Computed values

We ran GGA-PBE on the point defect As(S) (site 1 of 2) in WSeS in P6̄m2, no. 187 (on 1 of 12 sublattice sites) (remark: doubtful) and found that its net spin moment of the cell is 0.106 μB and its largest spin moment on one atom is 0.031 μB.

When the (10-10) surface of Ti2CN in P-3m1 (5.2 Å film) is calculated with GGA-PBE, the mean distance to the nearest neighbour is 2.053 Å, the distance between the film's outermost nuclei is 3.719 Å and the shortest distance between two atoms is 2.026 Å.

When the point defect Al(Ge) (site 2 of 2) in a sheet of GeAsSe (on 1 of 8 sublattice sites) is calculated with GGA-PBEsol, the work function is 5.62 eV.

When ordered Na₀.₇₅Li₀.₂₅H in Pm3̄m, no. 221 is calculated with r2SCAN+D4, the hole mass (harmonic mean over directions) is 1.066 m_e, the shear modulus (Hill average) is 24.69 GPa, the Young's modulus (Hill average) is 56.37 GPa and the highest zone-centre vibration of the computed cell is 953.2 cm⁻¹.